First-principles data

bismuth diffusion in bulk face-centered cubic copper; RPBE (remark: the same calculation in r2SCAN missed its lab check); vacancy-mediated migration barrier of substitutional Bi on Cu sites, as an Bi–vacancy pair 0.78 eV